Calculated properties

* the gas-phase dissociation Hf(NEt2)3⁻ → Hf(NEt2)2 + NEt2⁻: ωB97M-V//ωB97X-D3(BJ) (remark: not checked against measurements; more diffuse functions might bind the anion more) dissociation energy at 0 K 3.23 eV
* clean tungsten (110) surface, (cyclopentadienyl)tris(dimethylamido)hafnium adsorbed on a full inhibitor layer of benzenethiol (bound by PhSH → C6H5* + S* + ½ H2; 2.0 per nm²), less one molecule per cell,, 1.48 nm² surface unit cell: r2SCAN+rVV10 (remark: not checked against measurements) molecular adsorption energy (negative if bound) -1.78 eV
* amorphous In-Ga-Zn oxide (In:Ga:Zn = 5:1:3), O atom (neighbours Zn at 2.04 Å (which has 4 O), Zn at 2.05 Å (4 O), In at 2.11 Å (5 O), In at 2.16 Å (5 O); 2.51 Å from the defect) at an O vacancy holding two H (charge 0; as two H on metals; the missing O was bonded to 3 In and 1 Zn; nearest metals In at 2.0 Å, In at 2.5 Å, Zn at 2.5 Å, In at 2.7 Å and In at 2.8 Å): HSE06 ΔSCF on r2SCAN geometries (remark: not checked against measurements; a learned potential made the glass; includes a lasting rearrangement of the glass) core-level O 1s binding-energy shift (relative to its element's mean in the defect-free film) 0.23 eV
* non-crystalline InGaZnO4, In atom (neighbours O at 2.12, 2.15, 2.24 and 2.44 Å; nearest metal Ga at 2.96 Å; 2.63 Å from the defect) with the most spin in its sphere at an O vacancy holding one H (charge 0; as H on metal; the missing O was bonded to 1 Ga and 2 Zn; nearest metals Ga at 1.7 Å, Zn at 2.1 Å, In at 2.6 Å, Zn at 3.0 Å and Zn at 3.4 Å): r2SCAN meta-GGA (remark: a learned potential made the glass; this form is never the stable one in HSE06) net s spin on the atom (in its PAW sphere) 0.235 electrons, net p spin on the atom (in its PAW sphere) 0.073 electrons, net d spin on the atom (in its PAW sphere) -0.004 electrons